Computed values

## 4H-silicon carbide, Cl atom occupying a C lattice site adjacent to a Ti atom occupying a Si lattice site, 4H polytype, charge 0, spin 1/2, on the quasi-cubic site of C and the quasi-cubic site of Si, about Cs symmetry, nucleus: C with 3 Si at 1.84 to 1.87 Å and 1 Ti at 1.96 Å, 1.96 Å from the atom with the most spin
r2SCAN on HSE06 geometries results
remark: the ground state is unsure; in a test radical the isotropic part was over 25% off the all-electron value
isotropic ¹³C hyperfine coupling constant: -10.2 MHz
dipolar part of the ¹³C hyperfine interaction, (A∥ − A$_{iso}$)/2: 0.48 MHz

## C in Fd-3m, Ir on C's site, charge 0, spin 1/2, about C3v symmetry, nucleus: C with 4 C at 1.54 to 1.56 Å, 3.08 Å from the atom with the most spin, mean of 3 alike
HSE06 hybrid DFT results
isotropic ¹³C hyperfine coupling constant: 8.26 MHz
dipolar part of the ¹³C hyperfine interaction, (A∥ − A$_{iso}$)/2: 0.62 MHz
spin density integrated over the atom's Voronoi cell: 0.005 electrons
N$_{s}$↑ − N$_{s}$↓ in the atom's PAW sphere: 0.001 electrons
spin-up minus spin-down p occupation in the atom's PAW sphere: 0.001 electrons